Q: What does DFT (LDA) give for a (111) film of Mn3Sb (about 9 Å thick, with Fe for the outermost Mn)?
A: The work function φ is 4.71 eV.

Q: What does DFT (LDA) give for the (0 0 1) surface plane of ZrNi4P2 [P4_2/mnm] (film thickness 3.5 Å)?
A: The work function φ is 4.77 eV.

Task: estimate the DFT-PBEsol result for the (100) surface of Ti5WZn2 [I4/mmm] (6.8 Å film).
Answer: work function φ 4.38 eV

Task: estimate the DFT-HSE06 result for the (1 1 0) surface plane of L21 GdAu2In (film thickness 9.8 Å).
Answer: work function φ 3.72 eV

Task: estimate the rev-vdW-DF2 result for a thin (110)-oriented layer of YPd2Sn (~7 Å thick, outermost Pd replaced by Ni).
Answer: work function φ 3.64 eV

Task: estimate the DFT-r2SCAN result for the (11-20) surface of WCoNi2Si5 [P3m1] (7.5 Å film).
Answer: work function φ 4.85 eV

Q: What does DFT-PBEsol give for C substituting for B in a sheet of boron monoselenide (1-in-32 replacement)?
A: The work function φ is 3.37 eV.

Q: What does OFR2 give for the (100) surface of Nb2W2Mo3 [C2/m] (14.9 Å film)?
A: The work function φ is 3.85 eV.

Task: estimate the HISS result for the (0 0 1) surface plane of CaPtGe [P2_1/c] (film thickness 10.5 Å).
Answer: work function φ 3.67 eV

Q: What does AM05 give for the (1 0 0) surface plane of Sc5CO5 [C2/m] (film thickness 9.4 Å)?
A: The work function φ is 1.75 eV.

Q: What does DFT-HSE06 give for the (010) surface of Ca3Zn2Ge4 [C2/m] (4.2 Å film)?
A: The work function φ is 3.19 eV.

Q: What does DFT-r2SCAN give for the (1 1 0) surface plane of disilicon carbide [I4_1/amd] (film thickness 8.0 Å)?
A: The work function φ is 5.08 eV.